First-principles data

crystal & symmetry & system & method & n-type conductivity mass at 300 K and a doping level of 10²⁰ cm⁻³ [m_0] & n-type PF_max (300 K, τ = 10 fs) [μW/(cm K²)] & best-axis power factor S²σ at optimal electron doping at 300 K for a relaxation time of 10 fs [μW/(cm K²)] & transport effective mass of holes for p = 10²⁰ cm⁻³ at 300 K [m_0] & maximum p-type power factor at 300 K (τ = 10 fs) [μW/(cm K²)] & p-type PF_max (best axis, 300 K, τ = 10 fs) [μW/(cm K²)] \\
\hline
β-Ag$_2$Te & P2$_1$/c & temperature: 300, doping: 20 & r2SCAN with spin-orbit coupling & 0.30 & 4.5 & 4.9 & 0.46 & 5.6 & 9.7 \\
SbI$_3$Cl$_6$ & C2/m & temperature: 300, doping: 20 & r2SCAN with spin-orbit coupling & 3.49 & 4.6 & 8.5 & 26.12 & 0.9 & 2.3 \\